{"formula": "Sc2RhGa8", "sg": "P4/mmm", "xc": "r2SCAN", "dip position in the reflection spectrum [nm]": 740, "dip reflectance [%]": 59}
{"formula": "Ir2VTaCa", "sg": "I-4m2, tetragonal", "xc": "r2SCAN", "dip position in the reflection spectrum [nm]": 390, "dip reflectance [%]": 36}
{"formula": "Au3Ir3La8N", "sg": "R-3m, rhombohedral", "xc": "r2SCAN", "dip position in the reflection spectrum [nm]": 510, "dip reflectance [%]": 30}
{"formula": "PdGe2Te4", "sg": "R-3m", "xc": "r²SCAN+rVV10", "dip position in the reflection spectrum [nm]": 520, "dip reflectance [%]": 50}
{"formula": "Zn4CuBa", "sg": "C2/m, monoclinic", "xc": "r2SCAN", "dip position in the reflection spectrum [nm]": 670, "dip reflectance [%]": 62}
{"formula": "Y8GeAs4S3", "sg": "R-3m, rhombohedral", "xc": "r2SCAN", "dip position in the reflection spectrum [nm]": 570, "dip reflectance [%]": 27}
{"formula": "CrTi2", "sg": "I4/mmm, tetragonal", "xc": "r2SCAN", "dip position in the reflection spectrum [nm]": 460, "dip reflectance [%]": 47}
{"formula": "In3Se2S2", "sg": "C2/m, monoclinic", "xc": "r²SCAN+rVV10", "dip position in the reflection spectrum [nm]": 720, "dip reflectance [%]": 14}